Calculated properties

Formula; Symmetry; Case; Method; Result
BaMgB₂O₅; #5; -; r2SCAN, of the electrons alone; "optical birefringence 0.087; real part of the refractive index 1.656"
Yb₄Rh₇P₆; #229; -; r2SCAN meta-GGA; mean atomic volume 16 Å3/atom
Pb₂Bi₂SiO₄(PO₄)₂; #24; -; r2SCAN+rVV10; "mean refractive index change per unit pressure 11.03 10⁻³ per GPa; stress-optical constant C_max 4.33 per TPa; largest longitudinal-mode acousto-optic figure of merit 5.85 10⁻¹⁵ s³/kg; maximum n⁷p²/(ρv) for Brillouin scattering 184 10⁻⁹ m² s/kg"
ScGa₂Cl₄F; #123; -; r2SCAN+rVV10 with independent particles and HSE06's gap, at long wavelengths; "Δn(ω→0) in the IPA 0.035; independent-particle refractive index in the long-wavelength limit 2.01"
Si₃Cl₄F₄; #9; -; an independent-particle absorption spectrum (r2SCAN+rVV10, shifted to HSE06's gap); "birefringence (λ = 589 nm) 0.213; real part of the complex refractive index at 589 nm 1.76; calculated offset of the absorption edge above Eg 0.03 eV"
Li6Mg5In4Cl20; I4/mmm; -; HSE06 hybrid DFT; calculated Eg (direct) 4.53 eV
Ca₃Ag₃AuP₂; #189; -; r2SCAN meta-GGA; "largest local moment 0.03 μ_B; magnetic polarization J 0.03 T; magnitude of the spin polarization at the Fermi level 3 %"
actinium chloride; #176; gap: HSE06, wavelength: 589, thickness: 500; r2SCAN+rVV10 with independent particles and HSE06's gap, at long wavelengths; "independent-particle refractive index in the long-wavelength limit 1.83; Δn(ω→0) in the IPA 0.028"